DFT results

bare NiO(100), etch step CF3I(g) → CF3 (near the surface, with no covalent bond to it) + I (on 2 Ni) (CF3I breaking its C-I bond), 1.38 nm² cell by r2SCAN+rVV10 (remark: a structure isn't fully relaxed; no Hubbard U) => I-C distance at the transition state (a bond that the reaction breaks) 3.30 Å, lower bound on the transition state's imaginary frequency 18 cm-1